We ran r²SCAN on Mg5Au3 [I4/mcm] (remark: metallic, and in good metals electrons carry most of the heat) and found that its bulk over shear modulus is 2.35, its longitudinal sound speed is 3.89 km/s, its transverse sound speed is 2.02 km/s, its mean sound speed is 2.27 km/s, its Debye temperature is 254 K and its minimum lattice thermal conductivity is 0.63 W/(m K). We ran r²SCAN+U on Sr2La2MgMnO8 [P4/mmm] and found that its mean Bader basin volume (Sr) is 15.4 Å³, its mean Bader basin volume (La) is 18.5 Å³, its mean Bader basin volume (Mg) is 4.0 Å³, its mean Bader basin volume (Mn) is 6.7 Å³ and its mean Bader basin volume (O) is 13.2 Å³.